Calculated properties

| compound | symmetry | case | method | result |
|---|---|---|---|---|
| WMo$_3$SSe$_7$ | P3m1, no. 156 | at a pressure of 3 GPa | SCAN | calculated smallest direct gap 1.002 eV |
| BaMgCu$_2$P$_2$ | P$\bar{3}$m1, no. 164 | -0.5% biaxial strain parallel to (11$\bar{2}$0) | HSE | energy relative to the unstrained cell 0.453 meV/atom; mean in-plane stress, positive in tension -0.785 GPa |
| TiVC | Cm, no. 8 | - | PET-OMAD-S (machine-learned potential) | lowest optical phonon at the zone centre (negative if imaginary) 167.9 cm⁻¹ |
| Cs$_2$RbKCl$_4$ | P2/m, no. 10 | - | r²SCAN | highest zone-centre vibration of the computed cell 145.9 cm⁻¹ |